Simulation summary

We ran r2SCAN on V14MoAu in P4/mmm and found that its states at the Fermi level is 0.96 per eV per atom.

When Sr3GaP3 in Pnma, no. 62 is calculated with r²SCAN+rVV10 shifted to the HSE06 gap, the refractive index at long wavelengths is 2.86, the electronic permittivity is 8.16, the refractive index at 589 nm is 3.17, the birefringence at long wavelengths is 0.108, the birefringence at 589 nm is 0.144 and the onset of direct absorption at 1 per μm is 1.52 eV.